DFT results

crystal & system & method & remark & trap energy E$_T$ − E$_V$ for the +2/0 transition, with E$_V$ of 4H-SiC [eV] \\
\hline
an O vacancy near the interface of nitrided SiO2 on the polar faces of 4H-SiC & 3.9 Å into the amorphous SiO2 from interface 1, the Si face, (0001), of 4H-SiC against nitrided SiO2, at a site bonded to 2 Si & DFT-r2SCAN & one site in one model; one charge is only metastable; not converged with the cell's size; the same calculation in HSE06 missed its lab check & -0.03 \\